Simulation summary

## AuPdS$_{4}$V$_{2}$ (space group P312, trigonal), uniaxially strained by +1% along [0001]
r2SCAN meta-GGA results
calculated band gap: 0.00 eV

## V3Mo3Sb2 (space group R32)
HSE06 hybrid DFT results
calculated band gap: 0.00 eV